DFT results

Task: estimate the LAK on r2SCAN geometries result for an H atom (of a hydroxyl; nearest O at 0.971 and 2.44 Å; its O has Ga at 1.89 Å (which has 4 O), Ga at 2.11 Å (5 O)) at interstitial H (charge +1; as a hydroxyl; nearest metals Ga at 2.4 Å, Ga at 2.5 Å, Ga at 3.2 Å, Ga at 3.2 Å and In at 3.5 Å) in amorphous In-Ga-Zn oxide (In:Ga:Zn = 2:3:1) (remark: such values missed their lab check, which had only other elements; a learned potential made the glass; includes a lasting rearrangement of the glass).
Answer: nuclear quadrupole coupling constant C_Q of ²H 0.284 MHz and η (EFG) 0.04

Q: What does LAK on r2SCAN geometries give for an H atom (neighbours In at 1.78 Å (which has 4 O); nearest O at 2.49 and 2.50 Å) at interstitial H (charge -1; as H on metal; nearest metals In at 1.8 Å, Zn at 2.5 Å, Ga at 2.9 Å, In at 3.1 Å and Ga at 3.1 Å) in a-InGaZnO4 cooled at a rate of 3 × 10¹² K/s (remark: such values missed their lab check, which had only other elements; a learned potential made the glass; usually not the lowest form at this charge; includes a lasting rearrangement of the glass)?
A: The nuclear quadrupole coupling constant C_Q of ²H is 0.055 MHz and the η (EFG) is 0.08.

Task: estimate the r2SCAN result for an H atom (neighbours Ga at 1.55 Å (which has 4 O), Ga at 2.20 Å (3 O); nearest O at 2.56 and 2.61 Å) at an O vacancy holding one H (charge -1; as H on metal; the missing O was bonded to 3 Ga; nearest metals Ga at 1.9 Å, Ga at 2.0 Å, Ga at 2.5 Å, Ga at 2.9 Å and Zn at 3.0 Å) in Ga-Zn-O in the amorphous phase (Ga:Zn at. ratio 5:1) (remark: such values missed their lab check, which had only other elements; a learned potential made the glass; metals trap two of the electrons; includes a lasting rearrangement of the glass).
Answer: nuclear quadrupole coupling constant C_Q of ²H 0.081 MHz and η (EFG) 0.07

Task: estimate the r2SCAN result for an H atom (of a hydroxyl; nearest O at 1.015 and 1.55 Å; its O has Zn at 2.01 Å (which has 3 O), Ga at 2.03 Å (4 O), Zn at 2.07 Å (4 O)) at interstitial H (charge -1; as a hydroxyl; nearest metals Zn at 2.4 Å, Zn at 2.5 Å, Ga at 2.6 Å, Zn at 2.7 Å and Ga at 2.9 Å) in Ga-Zn-O in the amorphous phase (Ga:Zn at. ratio 1:1) (remark: such values missed their lab check, which had only other elements; a learned potential made the glass; metals trap two of the electrons).
Answer: nuclear quadrupole coupling constant C_Q of ²H 0.161 MHz and η (EFG) 0.03

Q: What does r2SCAN give for an H atom (neighbours Ga at 1.65 Å (which has 3 O), In at 2.09 Å (5 O); nearest O at 2.64 and 2.67 Å) at an O vacancy holding one H (charge +1; as H on metal; the missing O was bonded to 2 In, 1 Ga and 1 Zn; nearest metals Ga at 1.9 Å, In at 2.3 Å, Zn at 2.5 Å, In at 2.7 Å and In at 3.9 Å) in non-crystalline In–Ga–Zn oxide with [In]:[Ga]:[Zn] = 4:1:1 (remark: such values missed their lab check, which had only other elements; a learned potential made the glass)?
A: The nuclear quadrupole coupling constant C_Q of ²H is 0.068 MHz and the η (EFG) is 0.17.

Q: What does HSE06 on r2SCAN geometries give for an H atom (neighbours Zn at 1.79 Å (which has 3 O), Zn at 1.82 Å (3 O), Zn at 2.00 Å (3 O); nearest O at 2.69 and 2.77 Å) at an O vacancy holding one H (charge -1; as H on metal; the missing O was bonded to 1 In and 3 Zn; nearest metals Zn at 1.8 Å, Zn at 2.0 Å, Zn at 2.2 Å, In at 2.7 Å and Zn at 3.0 Å) in In-Zn-O in the amorphous phase (In:Zn at. ratio 1:5) (remark: such values missed their lab check, which had only other elements; a learned potential made the glass; it may ionize in a larger cell; metals trap two of the electrons, and in HSE06 such forms are almost never as stable as charge +1; includes a lasting rearrangement of the glass)?
A: The nuclear quadrupole coupling constant C_Q of ²H is -0.032 MHz and the η (EFG) is 0.19.

Task: estimate the r2SCAN result for an H atom (of a hydroxyl; nearest O at 0.993 and 2.90 Å; its O has Zn at 2.03 Å (which has 4 O), Zn at 2.07 Å (5 O), Zn at 2.24 Å (4 O)) at interstitial H (charge -1; as a hydroxyl; nearest metals Zn at 2.2 Å, Zn at 2.3 Å, Zn at 2.3 Å, Zn at 2.4 Å and Zn at 2.5 Å) in Ga-Zn-O in the amorphous phase (Ga:Zn at. ratio 1:5) (remark: such values missed their lab check, which had only other elements; a learned potential made the glass; it may ionize in a larger cell; metals trap two of the electrons, and in HSE06 such forms are almost never as stable as charge +1).
Answer: nuclear quadrupole coupling constant C_Q of ²H 0.223 MHz and η (EFG) 0.06

Q: What does HSE06 on r2SCAN geometries give for an H atom (of a hydroxyl; nearest O at 0.979 and 1.81 Å; its O has Zn at 1.94 Å (which has 4 O), In at 2.13 Å (3 O)) at interstitial H (charge -1; as a hydroxyl; nearest metals Zn at 2.6 Å, In at 2.7 Å, Ga at 2.8 Å, Zn at 2.8 Å and In at 2.8 Å) in amorphous In-Ga-Zn oxide (In:Ga:Zn = 5:1:6) (remark: such values missed their lab check, which had only other elements; a learned potential made the glass; it may ionize in a larger cell; metals trap two of the electrons, and in HSE06 such forms are almost never as stable as charge +1)?
A: The nuclear quadrupole coupling constant C_Q of ²H is 0.249 MHz and the η (EFG) is 0.09.

Q: What does r2SCAN give for an H atom (of a hydroxyl; nearest O at 0.985 and 1.74 Å; its O has In at 2.17 Å (which has 6 O), In at 2.29 Å (5 O), In at 2.38 Å (6 O)) at interstitial H (charge -1; as a hydroxyl; nearest metals In at 2.4 Å, Ga at 2.4 Å, In at 2.6 Å, In at 2.6 Å and In at 3.1 Å) in In-Ga-O in the amorphous phase (In:Ga at. ratio 2:1) (remark: such values missed their lab check, which had only other elements; a learned potential made the glass; metals trap two of the electrons, and in HSE06 such forms are almost never as stable as charge +1; includes a lasting rearrangement of the glass)?
A: The nuclear quadrupole coupling constant C_Q of ²H is 0.231 MHz and the η (EFG) is 0.07.

Task: estimate the r2SCAN result for an H atom (of a hydroxyl; nearest O at 0.982 and 1.86 Å; its O has Ga at 1.88 Å (which has 4 O), Ga at 1.96 Å (5 O)) at interstitial H (charge +1; as a hydroxyl; nearest metals Ga at 2.5 Å, Ga at 2.5 Å, Ga at 2.7 Å, Ga at 2.9 Å and Ga at 3.1 Å) in Ga2O3 in the amorphous state (remark: such values missed their lab check, which had only other elements; a learned potential made the glass).
Answer: nuclear quadrupole coupling constant C_Q of ²H 0.238 MHz and η (EFG) 0.12

Q: What does LAK on r2SCAN geometries give for an H atom (neighbours Ga at 1.54 Å (which has 3 O); nearest O at 2.37 and 2.38 Å) at an O vacancy with one H 3.4 Å away (charge -1; as H on metal; the missing O was bonded to 2 In, 1 Ga and 1 Zn; the metals nearest to the vacant site are In at 1.9 Å, In at 1.9 Å, In at 2.5 Å, Zn at 2.5 Å and Ga at 3.3 Å) in non-crystalline In–Ga–Zn oxide with [In]:[Ga]:[Zn] = 3:1:1 (remark: such values missed their lab check, which had only other elements; a learned potential made the glass; metals trap two of the electrons, and in HSE06 such forms are almost never as stable as charge +1)?
A: The nuclear quadrupole coupling constant C_Q of ²H is 0.083 MHz and the η (EFG) is 0.10.

Q: What does LAK on r2SCAN geometries give for an H atom (neighbours In at 1.83 Å (which has 5 O), In at 2.05 Å (5 O); nearest O at 2.61 and 2.72 Å) at an O vacancy holding two H (charge 0; as two H on metals; the missing O was bonded to 4 In; nearest metals In at 2.2 Å, In at 2.3 Å, In at 2.4 Å, In at 2.8 Å and Zn at 3.0 Å) in non-crystalline In–Ga–Zn oxide with [In]:[Ga]:[Zn] = 2:1:3 (remark: such values missed their lab check, which had only other elements; a learned potential made the glass)?
A: The nuclear quadrupole coupling constant C_Q of ²H is 0.063 MHz and the η (EFG) is 0.06.